We ran r²SCAN on ZnAg2Mg2Sc5 (P4/mbm, tetragonal) and found that its nearest neighbours (Sc–Ag) is 2.74 Å, its nearest neighbours (Sc–Zn) is 2.83 Å and its nearest neighbours (Mg–Ag) is 3.02 Å.
We ran r²SCAN+rVV10 on TlRbGeSe3 (C2/m, monoclinic) and found that its nearest neighbours (Ge–Se) is 2.31 Å, its nearest neighbours (Tl–Se) is 3.05 Å and its nearest neighbours (Rb–Se) is 3.44 Å.
We ran r²SCAN on Ni2VMg3 (Fd-3m, cubic) and found that its nearest neighbours (V–Ni) is 2.44 Å and its nearest neighbours (Mg–Ni) is 2.78 Å.
We ran r²SCAN on YLa5 (Cmmm, orthorhombic) and found that its nearest neighbours (La–La) is 3.71 Å and its nearest neighbours (La–Y) is 3.73 Å.
When AlOsRuTa (F-43m, cubic) is calculated with r²SCAN, the nearest neighbours (Ru–Al) is 2.67 Å, the nearest neighbours (Ta–Os) is 2.67 Å and the nearest neighbours (Ta–Ru) is 2.67 Å.
When AlZn4Rh5 (P4/mmm, tetragonal) is calculated with r²SCAN, the nearest neighbours (Rh–Al) is 2.56 Å and the nearest neighbours (Rh–Zn) is 2.57 Å.
We ran r²SCAN on Ti2FeRhSb2 (R3m) and found that its nearest neighbours (Fe–Sb) is 2.55 Å, its nearest neighbours (Ti–Fe) is 2.59 Å and its nearest neighbours (Ti–Rh) is 2.61 Å.
We ran r²SCAN on GaZn2Mg (Cmcm, orthorhombic) and found that its nearest neighbours (Zn–Zn) is 2.54 Å, its nearest neighbours (Zn–Ga) is 2.57 Å and its nearest neighbours (Mg–Ga) is 2.79 Å.